DFT results

Ti2HfCN2 (Immm), at 8 GPa; PBE; N(E) within ~0.2 eV of E$_F$ 0.325 states/eV per atom
TaSi$_4$CGe$_4$ (R3m); PBEsol; N(E) within ~0.2 eV of E$_F$ 0.401 states/eV per atom